Ca3Mn2O6 (103) [I4/mmm], outermost layer Ca, subsurface 2 O by r²SCAN+U → surface energy 1.16 J/m2
Si2N2O [Cmc2_1], vacancy–fluorine defect pair (Vac_Si–F_O) by HSE06 (remark: v_Si(-3) may not be converged; v_Si can rearrange into a lower defect) → binding energy (positive if they attract) (F_O(+1) + v_Si(-3) → F_O–v_Si(-2)) 4.76 eV
TbBi2O4Br (102) [P4/mmm], outermost layer O, subsurface O and Bi, from the bulk band edges by r²SCAN (remark: 4f levels left out) → ionization energy 5.96 eV
Ag(AsF6)F (010) [Pnma], outermost layer 2 F, subsurface AgAsF3, from the bulk band edges by r²SCAN → ionization energy 9.08 eV
Mg2Ge0.371Si0.629 [Fm-3m], statistically disordered mixed crystal by r²SCAN → formation energy -0.26 eV/atom
Ba3In2P4 [C2/c], phosphorus interstitial by r²SCAN+rVV10 with HSE06 band edges → emission width at 300 K (electron capture at charge 0) 0.36 eV
Ba3W2O9 [R-3c], Ta on W's site by r²SCAN with HSE06 band edges (remark: further charges may be stable) → emission width at 300 K (electron capture at charge 0) 0.70 eV
Ta4Zn3 (10-10) [P6/mmm], outermost layer Ta, subsurface 2 Zn by r²SCAN → work function 3.93 eV
BaSrAu [C2/m] by r²SCAN+rVV10 → exfoliation energy 31.1 meV/Å², exfoliation energy 190 meV/atom, layer states at Fermi level 0.56 per eV per atom, layer work function 2.82 eV, layer thickness between outermost nuclei 3.52 Å
clinopyroxene ZnSiO3 [C2/c], (110) surface, ending in O over Zn by r²SCAN → filled surface states above valence top 0.72 eV, tensile surface stress averaged over directions 1.9 N/m
3R-CuInO2 (01-12), outermost layer O, subsurface CuIn, from the bulk band edges by HSE06 → ionization energy 5.60 eV
YMn6Ge6 [P6/mmm], (10-10) surface, ending in 2 Ge over 4 Mn and, on the other side, ending in YMn2Ge2 over 2 Ge by r²SCAN → mean surface energy 1.35 J/m², mean tensile surface stress averaged over directions 0.1 N/m